Within r²SCAN+rVV10 on r²SCAN geometries, an extra K atom in amorphous La2O3 (Fermi level at mid-gap) (remark: not checked against measurements; a learned potential made the glass) is found to have a most stable charge state of 1 e. Within DD-PBE0 on r²SCAN geometries, an added La atom in a-AlN (ε$_{F}$ = E$_{g}$/2, referenced to the VBM) (remark: not checked against measurements; a learned potential made the glass) is found to have a most stable charge state of 1 e.